Computed values

Formula	System	Theory	Remark	Result
InGaZnO4 with an amorphous structure	O atom (neighbours In at 2.04 Å (which has 4 O), Zn at 2.08 Å (5 O), In at 2.10 Å (6 O)), defect-free quenched configuration #5, spectral broadening 1 eV, measured ZnO peak used as the energy calibration standard	r²SCAN with half a core hole	such values missed their lab check; a learned potential made the glass	X-ray absorption onset E_onset at the O K edge (0.25 Mb criterion) 531.25 eV; E_centroid (O K-edge XAS, 528–548 eV) 538.42 eV; 1st peak energy in O K-XANES (of 4 peaks) 533.3 eV; energy of the 2nd of 4 peaks in the O K-edge XANES 538.3 eV; O K-edge absorption peak energy (3rd of 4 peaks) 540.0 eV; location of the 4th of 4 maxima in the O K-edge absorption cross-section 543.8 eV
aqueous WO2(OH)-OWO2OH + NH3 reaction (W–O cleavage, WO3 cluster model)	pathway with the entering group first bound to the metal, at 1 M etchant with 3 more explicit waters	PBE0-D3(BJ)/SMD//B3LYP-D4	this method missed its lab check; the change with temperature is unreliable; the metal has fewer neighbors than in many solids, so may react far more easily than its film; the metal may hold too few waters; ωB97M-V's barriers on metals are below measured ones; forms with a further bridge, which can be much lower, were left out	log10 k (Eyring, per bond, k in s⁻¹, 80 °C, 1 M etchant) 1.5